Task: estimate the GGA-PBE result for VWN2 [P6_3/mmc].
Answer: lowest optical phonon at the zone centre (negative if imaginary) 99.02 cm⁻¹

Task: estimate the PET-OMat-S (machine-learned potential) result for Au2Ga2SeTe3 [Fmm2].
Answer: lowest optical phonon at the zone centre (negative if imaginary) -42.28 cm⁻¹

Q: What does GGA-PBE give for Mg3ZnO4 [Pm-3m] ((001) in-plane biaxial strain of +1.6%)?
A: The lowest optical phonon at the zone centre (negative if imaginary) is 165.4 cm⁻¹ and the mean electronic relative permittivity is 3.767.

Task: estimate the DFT-LDA result for SnSi2Ge3 [P3m1] ([0001] axis strained uniaxially by -1%).
Answer: lowest optical phonon at the zone centre (negative if imaginary) 48.13 cm⁻¹

Task: estimate the MACE-MPA-0 (machine-learned potential) result for IrAgCuAl9 [P4mm].
Answer: lowest optical phonon at the zone centre (negative if imaginary) 25.34 cm⁻¹

Q: What does r2SCAN+rVV10 give for CdI2-type HfSe2?
A: The lowest optical phonon at the zone centre (negative if imaginary) is 105.7 cm⁻¹.

Task: estimate the GGA-PBEsol result for CuAu-ordered GaInP2 ((001) in-plane biaxial strain of +2.4%).
Answer: lowest optical phonon at the zone centre (negative if imaginary) 81.24 cm⁻¹

Q: What does PET-OMat-S (machine-learned potential) give for TaMo7 [P2/m]?
A: The lowest optical phonon at the zone centre (negative if imaginary) is 99.88 cm⁻¹.

Q: What does GGA-PBE give for zinc-blende SiGe [F-43m] (biaxially strained by +3.6% in the (110) plane, cell otherwise fixed)?
A: The lowest optical phonon at the zone centre (negative if imaginary) is 364.0 cm⁻¹.

Q: What does PET-OMat-S (machine-learned potential) give for PdIn2Cu3Sn2 [Pm]?
A: The lowest optical phonon at the zone centre (negative if imaginary) is 10.71 cm⁻¹.

Q: What does GGA-PBEsol give for hexagonal TaSi2?
A: The lowest optical phonon at the zone centre (negative if imaginary) is 108.9 cm⁻¹.

Q: What does MACE-MPA-0 (machine-learned potential) give for MgZnO2 [R3m] ((0001) in-plane biaxial strain of +1%)?
A: The lowest optical phonon at the zone centre (negative if imaginary) is 119.6 cm⁻¹.

Task: estimate the GGA-PBEsol result for HfTiO4 [I-4m2] ((001) in-plane biaxial strain of -2.4%).
Answer: lowest optical phonon at the zone centre (negative if imaginary) 98.18 cm⁻¹, mean electronic relative permittivity 5.340, long-wavelength refractive index (mean over directions) 2.311 and birefringence (extraordinary less ordinary index) -0.144
As measured, HfTiO4 (orthorhombic, Pbcn) has a refractive index of 2.2 (film, at 550 nm, annealed, XPS Hf:Ti 0.38:0.62).

Task: estimate the GGA-PBEsol result for Hg6SSe5 [P3m1].
Answer: lowest optical phonon at the zone centre (negative if imaginary) 16.28 cm⁻¹

Q: What does MACE-MPA-0 (machine-learned potential) give for CaAg2GeO4 [I-42m]?
A: The lowest optical phonon at the zone centre (negative if imaginary) is 30.94 cm⁻¹.

Q: What does PET-OMat-S (machine-learned potential) give for PdPtSi [P-62m]?
A: The lowest optical phonon at the zone centre (negative if imaginary) is 42.61 cm⁻¹.

Task: estimate the PET-OMat-S (machine-learned potential) result for PbSnNSb [P3m1].
Answer: lowest optical phonon at the zone centre (negative if imaginary) 19.27 cm⁻¹

Q: What does PET-MAD-S 1.6 (machine-learned potential) give for Li2Ag [P6/mmm] (in the Li2Pt lattice)?
A: The lowest optical phonon at the zone centre (negative if imaginary) is -96.45 cm⁻¹.

Q: What does GGA-PBEsol give for SnGeSi2O8 [C2]?
A: The lowest optical phonon at the zone centre (negative if imaginary) is 67.21 cm⁻¹.

Q: What does PET-OMAD-S (machine-learned potential) give for WMoRu6 [P-6m2]?
A: The lowest optical phonon at the zone centre (negative if imaginary) is 92.61 cm⁻¹.

Q: What does SevenNet-0 (machine-learned potential) give for Sn2ZrTiO6 [Fm-3m]?
A: The lowest optical phonon at the zone centre (negative if imaginary) is -200.7 cm⁻¹.

Q: What does bond-order (force field) give for Cd3SeTe2 [P3m1] (under 6 GPa pressure)?
A: The lowest optical phonon at the zone centre (negative if imaginary) is 40.24 cm⁻¹.

Task: estimate the EAM (force field) result for Ni2Pd [P-6m2].
Answer: lowest optical phonon at the zone centre (negative if imaginary) 45.70 cm⁻¹

Task: estimate the GFN1-xTB (tight binding) result for NiAs-type AlP [P6_3/mmc].
Answer: lowest optical phonon at the zone centre (negative if imaginary) 148.7 cm⁻¹